Re2Os [P63/mmc] by Meep, on r²SCAN+rVV10 -> wire-grid polarisation extinction ratio for 365 nm light 41.1 dB, wire-grid transmission for the passed polarisation at 365 nm 65 %
W2CoNi4 [C2/m], gap: HSE06, wavelength: 365, period: 100, width: 30, height: 150 by Meep, on r²SCAN -> wire-grid polarisation extinction ratio for 365 nm light 39.7 dB, wire-grid transmission for the passed polarisation at 365 nm 67 %
hexagonal Sc2Hf3BP3 [#193], gap: HSE06, wavelength: 365, period: 100, width: 30, height: 150 by Meep, on PBEsol -> wire-grid polarisation extinction ratio for 365 nm light 29.2 dB, wire-grid transmission for the passed polarisation at 365 nm 65 %
monoclinic CuMg9O10 (copper magnesium oxide) [#12] by Meep, on r²SCAN+U with the gap of HSE06 -> wire-grid polarisation extinction ratio for 365 nm light 0.0 dB, wire-grid transmission for the passed polarisation at 365 nm 96 %
monoclinic HgCdAs2P2 [#7] by Meep, on r²SCAN+rVV10 with the gap of HSE06 -> wire-grid polarisation extinction ratio for 365 nm light 30.1 dB, wire-grid transmission for the passed polarisation at 365 nm 65 %
monoclinic MgNbVIr3Sb3 [#8], gap: G0W0, wavelength: 365, period: 100, width: 30, height: 150 by Meep, on r²SCAN with the gap of G0W0 from r²SCAN -> wire-grid polarisation extinction ratio for 365 nm light 45.8 dB, wire-grid transmission for the passed polarisation at 365 nm 61 %
orthorhombic Ti-Ta-Re compound Ti2TaRe3 [#65] by Meep, on r²SCAN -> wire-grid polarisation extinction ratio for 365 nm light 55.4 dB, wire-grid transmission for the passed polarisation at 365 nm 57 %
orthorhombic GaGe3Si4 [#25] by Meep, on r²SCAN -> wire-grid polarisation extinction ratio for 365 nm light 42.2 dB, wire-grid transmission for the passed polarisation at 365 nm 50 %
orthorhombic CuPtO2 (copper platinum oxide) [#53] by Meep, on r²SCAN+U with the gap of HSE06 -> wire-grid polarisation extinction ratio for 365 nm light 16.4 dB, wire-grid transmission for the passed polarisation at 365 nm 71 %
orthorhombic LaRu2RhB2 (lanthanum ruthenium rhodium boride) [#66] by Meep, on r²SCAN -> wire-grid polarisation extinction ratio for 365 nm light 37.2 dB, wire-grid transmission for the passed polarisation at 365 nm 64 %
rhombohedral ScInSe2 (scandium indium selenide) [#166] by Meep, on r²SCAN+rVV10 with the gap of HSE06 -> wire-grid polarisation extinction ratio for 365 nm light 34.4 dB, wire-grid transmission for the passed polarisation at 365 nm 57 %
ZrGeTe [P4/nmm] by Meep, on r²SCAN -> wire-grid polarisation extinction ratio for 365 nm light 34.7 dB, wire-grid transmission for the passed polarisation at 365 nm 64 %
cubic Ta-Re-Mn compound TaRe2Mn [#225] by Meep, on r²SCAN -> wire-grid polarisation extinction ratio for 365 nm light 43.1 dB, wire-grid transmission for the passed polarisation at 365 nm 63 %
tetragonal SrOsRhP2 (strontium osmium rhodium phosphide) [#119] by Meep, on r²SCAN -> wire-grid polarisation extinction ratio for 365 nm light 21.9 dB, wire-grid transmission for the passed polarisation at 365 nm 65 %
Pb4Cu2Se5 [P-3m1] by Meep, on r²SCAN with the gap of HSE06 -> wire-grid polarisation extinction ratio for 365 nm light 48.5 dB, wire-grid transmission for the passed polarisation at 365 nm 60 %
tetragonal TaGeAs [#129] by Meep, on r²SCAN -> wire-grid polarisation extinction ratio for 365 nm light 55.6 dB, wire-grid transmission for the passed polarisation at 365 nm 58 %